crystal & case & theory & remark & result \\
\hline
decomposition of surface-bound CHOH to surface-bound COH and hydrogen adatom on Ir(111) & - & harmonic transition-state theory on RPBE//rev-vdW-DF2 & - & log10 of the forward rate coefficient in s⁻¹ at 200 °C 8.0; log10 of the forward rate coefficient in s⁻¹ at 300 °C 8.7; log10 of the forward rate coefficient in s⁻¹ at 400 °C 9.3; log10 of the site-normalized backward rate constant in s⁻¹ at unit coverages, 300 °C 3.2 \\
reaction Mo(CH3)Cp2Cl* + H* → MoCp2Cl* + CH4* on Mo(110) & - & harmonic transition-state theory on RPBE//rev-vdW-DF2 & the barrier may be far too high, as the path may not begin at the reactant's lowest pose & log10 of the forward rate coefficient in s⁻¹ per surface site at 200 °C, for unit coverages of the reactants -11.3; log10 of the forward rate coefficient in s⁻¹ per surface site at 300 °C, for unit coverages of the reactants -7.1; log10 of the forward rate coefficient in s⁻¹ per surface site at 400 °C, for unit coverages of the reactants -4.1; log10 of the site-normalized backward rate constant in s⁻¹ at unit coverages, 300 °C -9.7 \\
HCOOH* → COOH* + H* on Rh(111) precovered with 3.0 CH$_{2}$CHCH$_{2}$/nm² & periodic surface cell of 1.01 square nanometres & harmonic transition-state theory on r2SCAN+rVV10//rev-vdW-DF2 & the same calculation in rev-vdW-DF2 missed its lab check on clean surfaces' barriers; the slab's lower magnetic state isn't used & log10 of the forward rate coefficient in s⁻¹ at 200 °C 11.4; log10 of the forward rate coefficient in s⁻¹ at 300 °C 11.7; log10 of the forward rate coefficient in s⁻¹ at 400 °C 11.9; log10 of the site-normalized backward rate constant in s⁻¹ at unit coverages, 300 °C 2.8 \\
decomposition of surface-bound CH$_{3}$C(C)OH to surface-bound CH$_{3}$C(C)O and hydrogen adatom on Ru(0001) & - & harmonic transition-state theory on RPBE//rev-vdW-DF2 & - & log10 of the forward rate coefficient in s⁻¹ at 200 °C 9.2; log10 of the forward rate coefficient in s⁻¹ at 300 °C 10.0; log10 of the forward rate coefficient in s⁻¹ at 400 °C 10.6; log10 of the site-normalized backward rate constant in s⁻¹ at unit coverages, 300 °C 9.2 \\
the reaction SiH2Br* → SiHBr* + H* on Si-terminated C49-TiSi2(021) (axes a < c < b) & - & harmonic transition-state theory on rev-vdW-DF2 & this method missed its lab check on barriers; the barrier may be too low, as DFT didn't follow the whole path & log10 of the forward rate coefficient in s⁻¹ at 200 °C 8.3; log10 of the forward rate coefficient in s⁻¹ at 300 °C 9.2; log10 of the forward rate coefficient in s⁻¹ at 400 °C 9.8; log10 of the site-normalized backward rate constant in s⁻¹ at unit coverages, 300 °C 7.2 \\
reaction CHCCHCHC* → CCHCHC* + CH* on Mo/Si-terminated tetragonal MoSi2(110) & - & harmonic transition-state theory on RPBE//rev-vdW-DF2 & - & log10 of the forward rate coefficient in s⁻¹ at 200 °C -1.0; log10 of the forward rate coefficient in s⁻¹ at 300 °C 1.5; log10 of the forward rate coefficient in s⁻¹ at 400 °C 3.3; log10 of the site-normalized backward rate constant in s⁻¹ at unit coverages, 300 °C -2.7 \\
*SiH$_{3}$Br → *SiH$_{3}$ + *Br on NbSi$_{2}$(10-12) (Si-terminated) & - & harmonic transition-state theory on r2SCAN+rVV10//rev-vdW-DF2 & the same calculation in rev-vdW-DF2 missed its lab check on barriers; it probably has a faster way to split & log10 of the forward rate coefficient in s⁻¹ at 200 °C 11.6; log10 of the forward rate coefficient in s⁻¹ at 300 °C 11.8; log10 of the forward rate coefficient in s⁻¹ at 400 °C 11.9; log10 of the site-normalized backward rate constant in s⁻¹ at unit coverages, 300 °C 4.4; base-10 logarithm of the reactive sticking coefficient at 300 °C 0.0 \\
reaction Ni(PF$_{3}$)* → Ni* + PF$_{3}$* on Si-terminated NiSi$_{2}$(111) & - & harmonic transition-state theory on rev-vdW-DF2 & this method missed its lab check on barriers & log10 of the forward rate coefficient in s⁻¹ at 200 °C 1.4; log10 of the forward rate coefficient in s⁻¹ at 300 °C 3.5; log10 of the forward rate coefficient in s⁻¹ at 400 °C 5.1; log10 of the site-normalized backward rate constant in s⁻¹ at unit coverages, 300 °C 11.7 \\